Computed values

crystal, symmetry, case, theory, remark, result
CrB₄, "Immm, orthorhombic", "uniaxial [100] strain of +1.6%, laterally clamped", r²SCAN, without LO-TO splitting, top zone-centre optical mode 945 cm-1
Ta₆CN₅, "Amm2, orthorhombic", -, r²SCAN, -, electron-phonon coupling strength λ 0.279; electron mean free path at 300 K 13.50 nm